DFT results

Crystal; Space group; Functional; Calculated band gap [eV]
C12H4F4Cl2Se2; P-1; HSE06+D3; 2.64
CsHgAlP2; C2/m; HSEsol; 1.20